When ZnSnO$_2$ in P4mm is calculated with r2SCAN+D3(BJ), the electron band mass is 0.51 m₀.